Simulation summary

| formula | space group | method | DD-r²SCANH E_g(min. direct) − E_g(fundamental) [eV] |
|---|---|---|---|
| Rb2NiCl6 | Fm-3m | DD-r2SCANH with spin-orbit coupling | 0.05 |
| sulvanite-type Cu₃NbS₄ | - | DD-r2SCANH with spin-orbit coupling | 0.51 |
| Ca2GeO4 | Pnma | DD-r2SCANH with spin-orbit coupling | 0.06 |
| TlPt2O3 | R-3m | DD-r2SCANH with spin-orbit coupling | 0.00 |
| SrLu2O4 | Cmcm | DD-r2SCANH with spin-orbit coupling | 0.12 |
| LuF₃ | R-3 | DD-r2SCANH with spin-orbit coupling | 0.00 |
| PbPt2I6 | C2/m | DD-r2SCANH with spin-orbit coupling | 0.30 |
| TlIF₆ | R-3m | DD-r2SCANH with spin-orbit coupling | 0.26 |